Simulation summary

Calculations on Ga2PAs (Cm) ((010) plane strained biaxially by +3.6%) with MACE-MPA-0 (machine-learned potential) yield a cell volume per atom of 23 A^3/atom.